formula; space group; functional; remark; result; experimental value
hexagonal Li1 S3 Zr2; P63/mmc, hexagonal; r2SCAN; the magnetic order is undecided; "max. atomic moment 0.14 Bohr magnetons; volume magnetization μ0M 0.08 T; modulus of the electron spin polarization P(EF) 75 %"; -
tetragonal Cr4 H10 Mn5 Tc1(210); P4/m, tetragonal; r2SCAN; -; work function 3.96 eV; -
rhombohedral O6 Sc3 W1; R-3, rhombohedral; r²SCAN+U; -; total magnetic moment per atom 0.00 μ_B/atom; -
tetragonal Ce5 Ni3 Sr1; P4/mmm, tetragonal; r2SCAN; -; "calculated density 7.06 g/cm^3; decomposition energy (negative if stable) 241 meV atom⁻¹; cohesive energy of the solid 3.97 eV per atom; D(EF) 1.64 per eV per atom"; -
B6S; Pmna; r²SCAN+rVV10; -; "calculated density 2.56 g/cm^3; decomposition energy (negative if stable) -113 meV atom⁻¹; cohesive energy of the solid 6.16 eV per atom"; -
zincblende ZnO; -; r2SCAN; -; "calculated density 5.73 g/cm^3; cohesive energy of the solid 3.78 eV per atom"; ZnO (P63mc): density 5.61 g/cm³ (bulk), cohesive energy 3.78 eV per atom (heats of formation)
trigonal Cu3 Ni2(01-12); P-3m1, trigonal; r2SCAN; -; surface energy σ 1.87 J/m²; -
monoclinic C4 Ga4 N8 O2; Cc, monoclinic; r²SCAN+rVV10; -; "calculated density 3.85 g/cm^3; decomposition energy (negative if stable) 85 meV atom⁻¹; cohesive energy of the solid 5.37 eV per atom"; -